Simulation summary

transition-state theory on rev-vdW-DF2//r2SCAN+rVV10 run on amorphous Si2N2O with 1.7 NH2, 3.4 OH and 3.4 NH per nm², reaction N-H* + Hf(OtBu)4 → N-Hf(OtBu)3* + tBuOH (Hf(OtBu)4 = tetrakis(tert-butoxo)hafnium), 1.18 nm² cell, gas at 10 Pa (remark: this method missed its lab check on sticking probabilities; a lower, reacted state exists; crowded by its periodic images; its edge-sharing tetrahedra may be unusually reactive; one patch of a glass that a learned potential made; the slab has a lower form; with estimated vibrations) finished: log k (base 10, k in s⁻¹) for the surface reaction from the adsorbed state at 250 °C = 7.2